According to r2SCAN, interstitial C near the interface of SiO2 on 4H-SiC(11-20) (2.2 Å into the amorphous SiO2 from interface 1, bonded to 1 O + 1 Si at charge +2, bonded to 1 O + 2 Si at charge -2) (remark: one site in one model; shallow levels aren't counted; includes a wider rearrangement of the stack) has a stable charge with the Fermi level at the VBM of 4H-SiC of 1 e and a stable charge with the Fermi level at the CBM of 4H-SiC of 0.00 e.